Calculated properties

* YZnGa2Al [I-4m2]: r2SCAN meta-GGA DOS(E_F) 0.41 per eV per atom